First-principles data

Within r2SCAN on r2SCAN+rVV10 geometries, a surface Ir atom (bonded to 9 Ir, and to Mo of the adsorbate; 0.1 Å above the adsorbate-free surface's top heavy atom) beside reacted MoOCl4 (split into Cl3MoO (on Ir) and Cl (on Ir)) on bare Ir(111) (coverage 0.98 per nm²) (remark: other products may be lower) is found to have an Ir Bader charge (ground state) of -0.25 e and a final-state partial charge on Ir from Bader analysis, including the charge of the core hole of -0.39 e.